DFT results

* O6 Si2 Zr1 [C2/c]: HSE06 with spin-orbit coupling where it matters, at 300 K density of states effective mass for electrons mde with the HSE06 hybrid functional 14.48 m0